First-principles data

Crystal	Space group	Method	Volume [Å³/atom]
C₁₀H₁₄O₃Se	P1̄, No. 2	r²SCAN+rVV10	8.8
Ag₂Pt₃Pd₄	C2/m, No. 12	DFT-r2SCAN	15.5